Calculated properties

HfZr2ScGa4Sb4 [Imm2] by r2SCAN meta-GGA -> mean distance from Zr to its 9 nearest neighbours 2.959 Å